[HISS] Mo6Cr7 (space group R-3m), (10-11) surface, 8.2 Å film (remark: doubtful: it includes the strain energy of another functional's geometry): surface energy = 3.26 J/m²
[r²SCAN+rVV10] Ge₂Te₃ (space group P3̄1m), 2D sheet, 4 layers: work function φ = 5.09 eV
[SOGGA] Sc₂IrNi₃ (space group R3̄m): formation enthalpy = -0.61 eV/atom
[PBEsol+DMFT] Li2Cu2TiS4 (space group I-42m), (001) surface, 5.6 Å film: calculated band-gap energy = 1.57 eV
[r2SCAN meta-GGA] Fe₅Co₆Ge (space group Immm), neutral iron vacancy (V_Fe) (site 1 of 3), 24-atom cell, from the pure elements: defect formation enthalpy ΔH_f = 2.55 eV
[DFT (PBEsol)] Mg3Zn3Ga2 (space group Cmcm), (110) surface, 7.7 Å film: work function φ = 3.74 eV
[EAM (force field)] Au₅Cu (101̄0) surface (space group P6̄2m), 8.5 Å film: surface energy = 1.24 J/m²
[HSE06 hybrid DFT] YPdGa2 (space group Cmcm), Cd substituting for Ga, 1 in 16: average DOS within approximately ±0.4 eV of the Fermi level = 0.366 states/eV per atom
[HSE06 hybrid DFT] aluminium (space group P31m) (remark: doubtful): average DOS within approximately ±0.4 eV of the Fermi level = 0.405 states/eV per atom
[DFT (PBEsol)] Ni₃Cu (010) surface (space group C2/m), 6.2 Å film: surface energy = 2.54 J/m²
[DFT (PBEsol)] Cs₂NaAsBr₆ (space group Fm3̄m): a = 11.00 angstrom
[HSE06 hybrid DFT] LaTiAlGe2 (space group I-4m2), neutral Ti-on-Al antisite, 25-atom cell, from the pure elements (remark: doubtful: it includes the strain energy of another functional's geometry): defect formation enthalpy ΔH_f = -0.43 eV